r²SCAN gives the (001) surface of HfGe2 [Cmcm] a surface energy of 1.15 J/m².
r²SCAN predicts that the (01-12) surface of Pd8BrF15 [R3] (remark: may be polar) has a surface energy of 0.62 J/m².
r²SCAN predicts that the (110) surface of Cu9Ta8O24 [C2/m] has a surface energy of 0.73 J/m².
r²SCAN gives Li2AgSbS4(1 0 1) surface [I-42m, No. 121] a surface energy of 0.35 J/m².
r²SCAN predicts that AgHgCdTe3(0 0 1) surface [C2/m, No. 12] has a surface energy of 0.13 J/m².
r²SCAN predicts that the (10-10) surface of BaAg2Al3 [P6/mmm] has a surface energy of 0.75 J/m².
r2SCAN+rVV10 gives Ag2HgGeSe4(1 1 0) surface [I-4, No. 82] (remark: perhaps lowered by a distortion) a surface energy of 0.41 J/m².
r2SCAN+rVV10 predicts that ordered HgSn0.5Ge0.5As2(2 1 3) surface [I-4, No. 82] has a surface energy of 0.65 J/m².